Computed values

Calculations on interstitial Ta in diamond-cubic Ge [Fd-3m] (in the lowest form on its migration path) with GGA-PBEsol (remark: the same calculation in r2SCAN missed its lab check) yield a triply degenerate eigenvalue of the elastic dipole tensor (q = +2, EF = Ev, > 0 for dilatation of the crystal) of 7.6 eV.

Calculations on a Cr dopant on a Ti site in rock salt titanium nitride with RPBE (remark: not checked against measurements) yield a principal value of the isotropic elastic dipole tensor, P (positive = expansive) of -2.3 eV.

With RPBE, we obtain for a substitutional Ga dopant in copper (Cu) [Fm-3m] (remark: the same calculation in PBEsol missed its lab check) a principal value of the isotropic elastic dipole tensor, P (positive = expansive) of 2.4 eV.

With HSE, we obtain for a substitutional Te dopant in c-silicon (most stable configuration of each charge state) a principal value of the isotropic elastic dipole tensor, P, for q = 0 (positive = expansive) of 6.4 eV.

With DD-r2SCAN, we obtain for Cl on As's site in zinc-blende GaAs [F-43m] (in its lowest form at each charge) a triply degenerate eigenvalue of the elastic dipole tensor (q = +2, EF = Ev, > 0 for dilatation of the crystal) of 5.7 eV.

Calculations on an interstitial H atom in fcc iridium (in the lowest-energy configuration along its migration path) with GGA-PBEsol (remark: this method missed its lab check) yield a principal value of the isotropic elastic dipole tensor, P (positive = expansive) of 6.2 eV.

Calculations on an As vacancy in zinc blende aluminum arsenide [F-43m] (most stable configuration of each charge state) with HSE (remark: not checked against measurements) yield a triply degenerate eigenvalue of the elastic dipole tensor (q = +1, EF = Ev, > 0 for dilatation of the crystal) of -5.5 eV.

Calculations on a substitutional Rh dopant in fcc aluminum with GGA-PBEsol (remark: this method missed its lab check) yield a principal value of the isotropic elastic dipole tensor, P (positive = expansive) of -4.8 eV.

With GGA-PBEsol, we obtain for interstitial B in MgO [Fm-3m] (in the lowest form on its migration path) (remark: not checked against measurements) a triply degenerate eigenvalue of the elastic dipole tensor (q = +3, EF = Ev, > 0 for dilatation of the crystal) of 17.7 eV.

With HSE, we obtain for interstitial Zn in zinc-blende SiGe [F-43m] (an ordered alloy, in its lowest form at each charge) (remark: not checked against measurements) a triply degenerate eigenvalue of the elastic dipole tensor (q = +1, EF = Ev, > 0 for dilatation of the crystal) of 7.4 eV.

Calculations on a substitutional Rh dopant in bcc tantalum with GGA-PBEsol (remark: this method missed its lab check) yield a principal value of the isotropic elastic dipole tensor, P (positive = expansive) of -6.5 eV.

With RPBE, we obtain for Fe on Pt's site in Pt [Fm-3m] (remark: the same calculation in PBEsol missed its lab check) a principal value of the isotropic elastic dipole tensor, P (positive = expansive) of -3.6 eV.

Calculations on a Cr dopant on a Zr site in rock salt zirconium nitride with GGA-PBEsol (remark: not checked against measurements) yield a principal value of the isotropic elastic dipole tensor, P (positive = expansive) of -9.2 eV.

With RPBE, we obtain for a substitutional Ti dopant in face-centered cubic gold (remark: the same calculation in PBEsol missed its lab check) a principal value of the isotropic elastic dipole tensor, P (positive = expansive) of -1.4 eV.

With GGA-PBEsol, we obtain for a substitutional Fe dopant in cobalt (Co) [Fm-3m] (remark: the same calculation in RPBE missed its lab check) a principal value of the isotropic elastic dipole tensor, P (positive = expansive) of 1.3 eV.

Calculations on a Hf dopant on an Al site in B2 nickel monoaluminide [Pm-3m] with r²SCAN (remark: not checked against measurements) yield a principal value of the isotropic elastic dipole tensor, P (positive = expansive) of 10.2 eV.